Computed values

Al at the Mo(110)/TaN(0001) coincidence interface with Ta-terminated WC-type TaN, one solute atom per 1.05 nm², with TaN strained 1.4% and -0.7% to fit a 15:14 surface-cell match at 0.4° rotation | RPBE (remark: the same calculation in r2SCAN missed its lab check; an idealized interface, with no sites tried inside the TaN) | Rice-Wang strengthening energy per solute atom (positive = strengthening, negative = embrittling), solute remaining on the TaN surface: 0.34 eV
amorphous In-Ga-Zn oxide (In:Ga:Zn = 2:3:1), Ga atom (with a share of the trapped electrons; neighbours O at 1.94, 2.01 and 2.05 Å; nearest metal In at 2.68 Å; 1.8 Å from the defect) at an O vacancy holding one H (charge -1; as H on metal; the missing O was bonded to 1 In and 2 Ga; nearest metals Ga at 1.8 Å, Ga at 1.8 Å, In at 2.1 Å, Ga at 3.6 Å and Ga at 3.6 Å) | r2SCAN (remark: not checked against measurements; a learned potential made the glass; it may ionize in a larger cell; metals trap two of the electrons, and in HSE06 such forms are almost never as stable as charge +1; without the cell's charged background, about 0.2 eV higher per unit of positive charge; with the core hole its sign may differ) | Ga 1s binding energy shift in the initial-state approximation, relative to the Ga mean in the pristine film: 0.10 eV | initial-state Ga 1s core-level shift (CLS) from the same atom's binding energy in the pristine structure: -0.32 eV
gaseous SiHMeCl2, name: dichloro(methyl)silane | PBE0-D3(BJ)//ωB97X-D3(BJ) (remark: not checked against measurements) | vertical ionisation energy (VIE): 10.86 eV | adiabatic ionization energy: 10.41 eV
near-interfacial V_O defect with one N atom added, a-HfO<sub>2</sub> on a-InGa<sub>3</sub>Zn<sub>2</sub>O<sub>8</sub>, 1.0 Å into the a-HfO<sub>2</sub> from interface 1 | HSE06 (remark: one site in one model; includes a wider rearrangement of the stack; this method missed its lab check) | (+4/+3) charge transition level above the VBM of amorphous InGa<sub>3</sub>Zn<sub>2</sub>O<sub>8</sub>: 2.14 eV | (+3/-1) charge transition level above the VBM of amorphous InGa<sub>3</sub>Zn<sub>2</sub>O<sub>8</sub>: 2.45 eV
clean Pt(111) surface, one impact of a neutral 6.8 eV Xe atom, approach at 45° from perpendicular, extrapolated incoming path passing two first-layer Pt atoms at 0.94 and 1.90 Å, target temperature 0 K, depth increasing inward from the highest host atom | r²SCAN molecular dynamics (remark: one trajectory, not a mean) | projectile–nearest-atom separation at 108.8 fs: 2.34 angstrom | projectile–nearest-atom separation at 134.4 fs: 2.35 angstrom | projectile–nearest-atom separation at 189 fs: 2.94 angstrom | projectile–nearest-atom separation at 241.5 fs: 3.28 angstrom | projectile–nearest-atom separation at 293.5 fs: 3.88 angstrom | projectile–nearest-atom separation at 345.8 fs: 4.74 angstrom
N<sub>2</sub>O* → N<sub>2</sub>* + O* on EtCp-precovered Ru(0001) (1.9 EtCp/nm²), 1.59 nm² surface supercell | optB88-vdW//rev-vdW-DF2 (remark: the same calculation in rev-vdW-DF2 missed its lab check on clean surfaces' barriers; the barrier may be too high, as the path starts above the reactants' lowest state; the saddle has no imaginary mode on a rigid slab; the saddle is mainly another motion than the bond's breaking) | barrier height from the adsorbed reactant to the transition state: 0.50 eV | activation barrier for the back reaction starting from separately adsorbed products: 3.14 eV | transition-state energy relative to the gas-phase reactant: -1.07 eV
a free-standing (011) film of 8 cation layers cut from polar orthorhombic (Pca21) Hf0.5Zr0.5O2, polar axis c, Hf and Zr in alternate planes, 1×2 cell, with 3 × (F⁻ added on the positive face and O replaced by F on the negative face) per 75 Å² cell | r²SCAN+rVV10 (remark: not checked against measurements) | interlayer spacing between cation layers 1 and 2 (numbered from the positively polarized surface): 1.484 angstrom | interlayer spacing between cation layers 2 and 3 (numbered from the positively polarized surface): 1.901 angstrom | interlayer spacing between cation layers 3 and 4 (numbered from the positively polarized surface): 1.710 angstrom | interlayer spacing between cation layers 4 and 5 (numbered from the positively polarized surface): 1.764 angstrom | interlayer spacing between cation layers 5 and 6 (numbered from the positively polarized surface): 1.768 angstrom | interlayer spacing between cation layers 6 and 7 (numbered from the positively polarized surface): 1.825 angstrom
CO adsorbed on a free monolayer of WSe2, coverage 0.66 per nm², intact | HSE06-D3//r²SCAN+rVV10 (remark: not checked against measurements) | E<sub>ads</sub> (negative for stable adsorption): -0.18 eV
3C-SiC [F-43m], interstitial W, in the lowest form on its migration path | PBEsol (remark: not checked against measurements) | lowest principal elastic dipole moment at charge +1 and E<sub>F</sub> = E<sub>v</sub> (positive sign: defect expands the lattice): 19.6 eV | middle eigenvalue of the elastic dipole tensor, charge state +1, E<sub>F</sub> at the valence band maximum (positive for lattice expansion): 33.8 eV | maximum eigenvalue of the elastic dipole tensor P<sub>ij</sub> for q = +1 and E<sub>F</sub> = E<sub>VBM</sub> (positive = expansive): 33.8 eV
the gas-phase ion-pair formation e⁻ + V(NEtMe)4 → V(NEtMe)3⁻ + NEtMe⁺ (rearranged) + e⁻ | r²SCAN-D4//ωB97X-D3(BJ) (remark: not checked against measurements) | thermochemical threshold E<sub>th</sub>(0 K): 7.83 eV
a-InGaZnO<sub>4</sub> model prepared by cooling at 3 K/ps, O atom (bonded to 1 In, 2 Ga and 1 Zn; 2.74 Å from the defect) at interstitial H (charge +1; as a hydroxyl; nearest metals Ga at 2.5 Å, Ga at 2.5 Å, In at 2.7 Å, In at 2.7 Å and In at 3.0 Å) | LAK on r²SCAN geometries (remark: such values missed their lab check; a learned potential made the glass) | ¹⁷O quadrupole coupling C_Q (eQV_zz/h): 1.47 MHz
AlN, Si-on-N substitution (SiN), charge -1, atom: N with 4 Al at 1.85 to 1.90 Å, 3.2 Å from the defect | PBEsol ΔSCF on r²SCAN geometries (remark: such values missed their lab check) | change in nitrogen 1s binding energy from its perfect-crystal value: -0.70 eV
hexagonal GeO<sub>2</sub>, Zr-on-Ge substitution (ZrGe), using elemental reference phases for the atomic chemical potentials | HSE06 (remark: a hybrid suits this metal reservoir poorly; not checked against measurements) | defect formation energy at mid-gap: -4.47 eV | stable charge state q at midgap E<sub>F</sub>: 0.00 e | formation energy at the VBM for charge state +2: -5.91 eV | formation energy at the VBM for charge state 0: -4.47 eV
β-Ga<sub>2</sub>O<sub>3</sub>, Cu interstitial (Cu<sub>i</sub>), in the most stable geometry along its diffusion pathway | HSE06 (remark: not checked against measurements) | lowest principal elastic dipole moment at charge +1 and E<sub>F</sub> = E<sub>v</sub> (positive sign: defect expands the lattice): 9.1 eV | middle eigenvalue of the elastic dipole tensor, charge state +1, E<sub>F</sub> at the valence band maximum (positive for lattice expansion): 10.7 eV | maximum eigenvalue of the elastic dipole tensor P<sub>ij</sub> for q = +1 and E<sub>F</sub> = E<sub>VBM</sub> (positive = expansive): 16.5 eV
F on O's site in amorphous In-Ga oxide (In:Ga = 1:5), at an O site originally bonded to Ga at 1.84 Å, Ga at 1.87 Å, In at 2.09 Å | r2SCAN (remark: a learned potential made the glass; not checked against measurements; one site in one model; includes a lasting rearrangement of the glass) | incorporation energy of ½F<sub>2</sub> into the O vacancy (initial charge 0, final charge +1, Fermi energy at the CBM, negative if exothermic): -4.51 eV | incorporation energy of ½F<sub>2</sub> into the O vacancy (initial charge +2, final charge +1, Fermi energy at the CBM, negative if exothermic): -5.37 eV
Σ9 (111)/(-1-15) asymmetric tilt CSL boundary about the [1-10] axis in fcc Au | RPBE (remark: not checked against measurements; the work of separation may be too high; may depend on the cell's size) | ideal work of separation: 0.96 J m-2
AlMe2Cl adsorbed on bare TaC(100), coverage 0.78 per nm², intact | vdW-DF2 (remark: the same calculation in r2SCAN+rVV10 missed its lab check; counts from the monomer, though the vapour can be largely dimers) | E<sub>ads</sub> (negative for stable adsorption): -1.38 eV
amorphous HfO<sub>2</sub> with 6.7 OH/nm², HfCl4 adsorbed on a full inhibitor layer of ethanol (bound by EtOH + OH* → C2H5O* + H2O; 5.9 per nm²), 1.19 nm² periodic slab, gas held at 10 Pa | transition-state theory on HSE06-D3(BJ)//r²SCAN+rVV10 (remark: not checked against measurements; one patch of a glass that a learned potential made; with estimated vibrations) | log₁₀ of the equilibrium fractional surface coverage of the undissociated molecule at 250 °C, reactions excluded: -6.3
NiAl [Pm-3m], Li-on-Al substitution (LiAl), chemical-potential range limited by precipitation of the pure elements or by vacancies forming spontaneously, without other compounds as competing phases | PBEsol on r²SCAN geometries (remark: not checked against measurements) | dissolution energy of Li from bulk Li (Ni-rich): -0.29 eV | dissolution energy of Li from bulk Li (Al-rich): 0.83 eV
C<sub>2</sub>H<sub>2</sub> on clean Mo(110), adsorbed as the whole molecule, 0.89 per square nanometre | r²SCAN+rVV10 | work function change upon adsorption: -0.28 eV
clean W(110) surface, reaction MoCl5 → MoCl5* (between the inhibitors) at a full inhibitor layer of iodoethane (bound by EtI → C2H4* + I* + ½ H2; 2.7 per nm²), 1.48 nm² surface unit cell | r²SCAN+rVV10 (remark: not checked against measurements; the adsorbed precursor is ionized, so this holds only at about one per cell; the inhibitors move aside, over an unknown barrier; the top may be a constrained point on the way into the layer) | E<sub>a</sub> from the adsorbed state: 0.05 eV
Ge(111) with one Cl bonded to every outermost Ge atom, etch step (*Ge)3GeCl + Cl(g) → (*Ge)2GeCl2 + *Ge• (Cl• breaking the Ge-Ge back bond), surface unit cell of 1.25 nm² | RPBE//r²SCAN+rVV10 (remark: r2SCAN+rVV10 missed its lab check on barriers; a barrierless path may exist; a lower path may exist; its electronic state is in doubt; semilocal DFT tends to lower or remove radicals' barriers; the saddle may be that of another motion) | ΔE‡ from an intermediate: 0.21 eV | reverse activation barrier relative to an intermediate: 0.77 eV | maximum energy climb along the reaction path, from any state to a later one: 0.56 eV
appearance of O⁺ from gaseous POI under electron impact (co-products: PI + 2 e⁻) | r²SCAN-D4//ωB97X-D3(BJ) (remark: not checked against measurements) | thermochemical threshold E<sub>th</sub>(0 K): 19.91 eV
gaseous InCl(OtBu), name: (tert-butoxo)chloroindium | ωB97M-V//ωB97X-D3(BJ) | energy change of the anion on relaxation from the neutral geometry: -0.66 eV